| crystal | symmetry | system | method | result |
|---|---|---|---|---|
| SrGeOSe2 | P212121, orthorhombic | - | SevenNet-l3i5+D3(BJ) (machine-learned potential) | average volume per atom 23.8 A^3/atom |
| YCu4Al2 | I4/mmm | Au substituting for Cu, 1 in 16 | r²SCAN | energy of substitution -0.53 eV |